DFT results

ScHf2Ti6N11 [P-1] by DFT (r2SCAN) → formation energy -1.8 eV/atom
CdZn3(OH)Se3Cl [P21/m] by HSE06+D3 → formation energy -0.9 eV/atom
OsC2O2I2 [P21/c] by r²SCAN+rVV10 → formation energy -0.6 eV/atom
Y3Co7Au2 [Pmma] by DFT (r2SCAN) → formation energy -0.3 eV/atom
YNi15Sb4 [P4/m] by DFT (r2SCAN) → formation energy -0.1 eV/atom
Sr6Zn3In2Sn2Se16 [I213] by r²SCAN+rVV10 → formation energy -1.3 eV/atom
Ni7In4Ge3 [P6/m] by DFT (r2SCAN) → formation energy -0.2 eV/atom
Rb2Mg17Te18 [P-4m2] by r²SCAN+rVV10 → formation energy -1.0 eV/atom
Cu2CdSiS4 [I-42m] by DFT (r2SCAN) → formation energy -0.6 eV/atom
Ca6Mg21Si2 [R3m] by DFT (r2SCAN) → formation energy -0.1 eV/atom
YBi3O6 [P21/c] by r²SCAN+U → formation energy -2.0 eV/atom
HfW4N8 [P2/m] by DFT (r2SCAN) → formation energy -0.8 eV/atom
Li4Sr2CaSi2N6 [Cm] by DFT (r2SCAN) → formation energy -1.1 eV/atom
HoErOs4 [P63mc] by r²SCAN+rVV10 → formation energy -0.4 eV/atom
Ra3GaN3 [P63/m] by DFT (r2SCAN) → formation energy -0.5 eV/atom
ScSe2 [P-3m1] by r²SCAN+rVV10 → formation energy -1.4 eV/atom
Hf2Zr4C4O3 [P21/m] by DFT-PBEsol → formation energy -1.8 eV/atom
CoIr14Ga15Al [R3m] by DFT (r2SCAN) → formation energy -0.5 eV/atom
Be6BCl3F12 [R-3m] by DFT (r2SCAN) → formation energy -3.1 eV/atom
Sr2PtO3 [Imm2] by r²SCAN+rVV10 → formation energy -2.3 eV/atom
CsSc8Te10 [Pmm2] by DFT (r2SCAN) → formation energy -1.4 eV/atom
(AsF5)15(COF4) [Cm] by r²SCAN+D4 → formation energy -2.2 eV/atom
Pt4Zn5 [I4/mmm] by DFT (r2SCAN) → formation energy -0.4 eV/atom
YGaO3 [Pnma] by r²SCAN+rVV10 → formation energy -3.0 eV/atom